Calculated properties

formula, space group, functional, electron effective mass [m0]
Ca₂Al₃InO₈, "Pm, No. 6", DFT (PBEsol), 0.41